Compound	Case	Theory	Remark	Result
Ag adatom on freestanding N-doped divacancy graphene with 4 N atoms substituted at the vacancy edge	-	RPBE on r2SCAN+rVV10 geometries	not checked against measurements; leaving the opening costs more; this method shows no barrier at that structure	penetration barrier through the sheet from the most stable site -0.02 eV
BH3* dissociation into BH2* + H* on the Rh(111) surface at an acac coverage of 1.3 nm⁻²	1.57 nm² cell, acac: acetylacetonate	harmonic transition-state theory on RPBE//rev-vdW-DF2	any barrier to entering the layer is left out	log10 of the reactive sticking coefficient at 300 °C, neglecting site blocking by the layer 0.0